Computed values

1. α-cristobalite SiO₂(101) surface with 4.9 single silanol groups per nm², band of the O-H stretch of weakly hydrogen-bonded OH bonded to Si (the lower in wavenumber of 2 such; one mode per cell) at the reacting site before the step O-HfI3* + NH3 → O-HfI2(NH2)* + HI (earlier: HfI4 binds at O-H and loses I as HI), cell area 1.6 nm²: rev-vdW-DF2 (remark: not checked against measurements) IR intensity per cell with the field normal to the surface 130 km/mol